Simulation summary

When lithium at the cadmium position in Cd2TeSe (P-4m2, #115) is calculated with DD-RSH-CAM, the (1+/0) charge transition level above the VBM is 0.04 eV, the (1+/0) charge transition level below the CBM is 1.73 eV, the (0/1−) charge transition level above the VBM is 0.06 eV and the (0/1−) charge transition level below the CBM is 1.70 eV. We ran HSE06 hybrid DFT on nitrogen at the selenium position in AgScSe2 (P-3m1, #164) and found that its (0/1−) charge transition level above the VBM is 0.01 eV and its (0/1−) charge transition level below the CBM is 1.51 eV. When sulfur on the silicon site in olivine-type Ca2SiS4 is calculated with DD-RSH-CAM, the (1−/2−) charge transition level above the VBM is 3.07 eV, the (1−/2−) charge transition level below the CBM is 2.21 eV, the (2−/4−) charge transition level above the VBM is 4.15 eV and the (2−/4−) charge transition level below the CBM is 1.13 eV. When N on O's site in BaZrO3 (R-3c) is calculated with HSE06 hybrid DFT (remark: further charges may be stable), the (3+/2+) charge transition level above the VBM is 1.20 eV, the (3+/2+) charge transition level below the CBM is 3.51 eV, the (2+/0) charge transition level above the VBM is 1.58 eV, the (2+/0) charge transition level below the CBM is 3.12 eV, the (0/1−) charge transition level above the VBM is 1.90 eV and the (0/1−) charge transition level below the CBM is 2.80 eV.